DFT results

Within r2SCAN meta-GGA, Cu3O4 (P-1) (remark: the magnetic order is undecided) is found to have a net magnetic moment μ of 0.1 μ_B/atom.

titanium nickel boride (Ti2NiB3) (Pmmm, no. 47) was studied in r2SCAN meta-GGA, where its net magnetic moment μ equals 0.0 μ_B/atom.

vanadium tungsten silicide (VWSi2) (P2_1, no. 4) was studied in r2SCAN meta-GGA, where its maximum atomic magnetic moment μ_max equals 0.57 μB, its Js equals 0.00 T, its abs(P(EF)) equals 0.00 % and its min(E_non-FM) − EFM equals -11 meV per magnetic atom.

silver hafnium oxide (Ag2Hf2O5) (C2/m, no. 12) (nonmagnetic calculation) was studied in r2SCAN meta-GGA, where its mass per unit volume equals 8.32 g/cm3 and its energy of cohesion equals 6.15 eV per atom.